First-principles data

Within r2SCAN+rVV10, Cs2MnFeCl6 [Amm2] is found to have a ρ_calc of 3.74 g cm⁻³, an E_compound − E_competing phases of 2 meV atom⁻¹ and a cohesive energy (E_coh) of 3.65 eV/atom. Within DFT (r2SCAN), TaV2N2 [P6_3/mmc] is found to have a V/N of 10.8 A^3/atom. KYBeF6 [P2_1/m] was studied in DFT (r2SCAN), where its ρ_calc equals 3.54 g cm⁻³, its E_compound − E_competing phases equals -20 meV atom⁻¹ and its cohesive energy (E_coh) equals 5.45 eV/atom. RaMn2Bi2 [Pnma] was studied in DFT (r2SCAN), where its site magnetic moment (max.) equals 4.32 μ_B, its spontaneous magnetization equals 0.00 T and its energy by which FM order is favored over the best competing order equals -164 meV per magnetic atom. PbF4 [I41/a] was studied in hybrid DFT (HSE06), where its computed VBM–CBM gap equals 3.69 eV. K2PdCl6 [Fm-3m] was studied in DFT (PBE), where its ρ_calc equals 2.66 g cm⁻³, its E_compound − E_competing phases equals -92 meV atom⁻¹ and its cohesive energy (E_coh) equals 2.76 eV/atom. Within r2SCAN+U, CrICl2 [C2/m] is found to have an enthalpy of formation of -1.13 eV/atom. When CrICl2 (phase not stated) is measured, the formation enthalpy is -100 kcal/mol (298 K). CsCuF4 [I4/mcm] was studied in r2SCAN+rVV10, where its computed smallest direct gap equals 2.06 eV. Mn4FeAl3 [I4/mmm] was studied in DFT (r2SCAN), where its computed VBM–CBM gap equals 0.00 eV. YCuGeH [P-3m1] was studied in DFT (r2SCAN), where its V/N equals 14.7 A^3/atom. Within G0W0 from r2SCAN, before the exciton, K4BeAs2 [R-3m] is found to have a computed Eg (G0W0, no excitonic correction) of 2.21 eV. Ba2SnTe3 [Imm2] was studied in r2SCAN+rVV10, where its computed VBM–CBM gap equals 1.95 eV. AgCrSi2O6 [C2/c] was studied in DFT (r2SCAN), where its enthalpy of formation equals -2.41 eV/atom. L12 Ni3Pt was studied in DFT (r2SCAN), where its site magnetic moment (max.) equals 0.90 μ_B, its spontaneous magnetization equals 0.70 T, its unsigned degree of spin polarisation at EF equals 76 % and its energy by which FM order is favored over the best competing order equals 82 meV per magnetic atom. In experiments on it, the saturation moment per atom is 0.415 μB (Cu3Au type, 0 K, ordered state). KCuPtCl6 [R3] was studied in r2SCAN+rVV10, where its ρ_calc equals 4.07 g cm⁻³, its E_compound − E_competing phases equals 101 meV atom⁻¹ and its cohesive energy (E_coh) equals 3.14 eV/atom. Within DFT (r2SCAN), Sr2ZnH6 [Fm-3m] is found to have a magnetization M of 0.00 Bohr magnetons per atom.